DFT results

Mg4La3Ca (Pmmm, no. 47) by r2SCAN meta-GGA -> states at the Fermi level 0.86 per eV per atom
Ba2Pd6SbP (R-3m) by r2SCAN meta-GGA -> states at the Fermi level 0.51 per eV per atom
PdIrHf4 (P4/mcc, no. 124) by r2SCAN meta-GGA -> states at the Fermi level 0.95 per eV per atom
Ga4La3Si2 (C2/m, no. 12) by r2SCAN meta-GGA -> states at the Fermi level 0.30 per eV per atom